Simulation summary

cubic Cs2TlFeF6 (Fm-3m) by PBE+U -> lattice parameter a 9.377 Å; vs lab value: a = 9.222 Å (cubic elpasolite)